First-principles data

r2SCAN ΔSCF on r2SCAN+rVV10 geometries gives an F atom (in ClF, which has no bond to the surface; bonded to Cl) of reacted ClF3 (split into ClF (with no bond to the surface) and 2 × F (on Si)) on 4H-SiC(0001), with one H on each top Si atom (coverage 1.02 per nm²) (remark: not checked against measurements; other products may be lower) an initial-state contribution to the F 1s core-level shift relative to F bonded to Cl in gaseous ClF₃, a mean over 3 such atoms of -1.64 eV.
r2SCAN ΔSCF on r2SCAN+rVV10 geometries gives an F atom (bonded to Mo; F-Mo 1.81 Å) of intact adsorbed MoF6 on fluorinated (1̄11) face of monoclinic-phase HfO₂ carrying 18.3 fluorine atoms per square nanometer (adsorbed at an areal density of 0.76/nm²) (remark: not checked against measurements; the surface is metastable, as it has a lower form; a bond of the surface opens) an initial-state contribution to the F 1s core-level shift relative to F bonded to Mo in gas-phase MoF₆ of 1.55 eV.